First-principles data

CsZnGaF6 (space group Imma) by HSE => volume 15.6 Å³ per atom
AlZr<sub>2</sub> (space group I4/mcm) by r²SCAN => volume 21.0 Å³ per atom